DFT results

Au2(SeO3)2(SeO4) (Cmc21, #36)
functional: r2SCAN+rVV10
hole effective mass along b: 1.8 m0
hole effective mass along a: 3.2 m0
effective mass of holes in the c direction: 34 m0